AgAl3 (Pm-3m) was studied in MACE-MPA-0 (machine-learned potential), where its modulus of rigidity (Hill average) equals 11.09 GPa, its Young's modulus (Voigt–Reuss–Hill average) equals 31.78 GPa, its ΔH_mix from the Fm-3m end members Ag and Al equals 37.63 meV per atom, its ν_VRH equals 0.432, its polycrystalline longitudinal sound velocity equals 4.454 km/s and its S-wave velocity of the polycrystalline material equals 1.536 km/s.

Within DFT (PBEsol), Ru3FeCr4N2 (I4/mmm) is found to have a formation energy per atom of -0.14 eV/atom.

Within DFT (PBE), BiSnSr2P2 (P4mm) (remark: doubtful) is found to have a DOS near EF (about ±0.2 eV) of 0.325 states/eV per atom.

IrLaP (I41md) was studied in PET-OMAD-S (machine-learned potential), where its atomic volume equals 20.2 Å3/atom.

In substituting for W (next to 6 Se) in WSeTe (P-6m2) (1 in 8) was studied in r2SCAN+rVV10 (remark: doubtful: it includes the strain energy of another functional's geometry), where its energy of substitution equals 2.98 eV.

Within DFT (PBEsol), a neutral missing carbon atom (next to 3 C and 1 Si) in SiC3 (R3m) (under -0.75% of biaxial strain in the (0001) plane ({111} on the underlying cubic axes), 28-atom cell, Si-rich) is found to have a defect formation enthalpy ΔHf of 2.97 eV.

TaSiC2 (P63mc) was studied in DFT (PBEsol), where its DOS near EF (about ±0.2 eV) equals 0.356 states/eV per atom, its modulus of rigidity (Hill average) equals 95.61 GPa, its Young's modulus (Voigt–Reuss–Hill average) equals 249.0 GPa, its C11 equals 387.9 GPa, its C12 equals 122.0 GPa and its C13 equals 113.5 GPa.

Within DFT (PBE), the (100) facet of PdLaKO3 (C2/m) (6.5 Å film) is found to have an IP of 2.89 eV.

Within DFT (PBEsol), TaNbC2 (C2/m) is found to have an a of 9.942 Å, a b-axis length of 4.434 Å, a unit-cell edge length c of 6.293 Å, a calculated density of 11.28 g/cm^3, a nearest-neighbor distance averaged over all atoms of 2.209 Å and a ∠(a, c) of the conventional cell of 108.4 °.

Within r2SCAN+D3(BJ), a neutral missing tellurium atom in Ga2TeSe (P-6m2) (32-atom cell, from the pure elements) (remark: doubtful) is found to have a defect formation enthalpy ΔHf of 2.62 eV.

When W (Im-3m) is measured, the mean surface energy is 2.9 J/m². The (110) facet of W (tungsten) (15.6 Å film) was studied in vdW-DF-cx (remark: doubtful: it includes the strain energy of another functional's geometry), where its E_surf equals 3.78 J/m^2.

Within AM05, the (11-20) facet of Ge3SSeTe (P3m1) (7.9 Å film) is found to have an IP of 4.80 eV.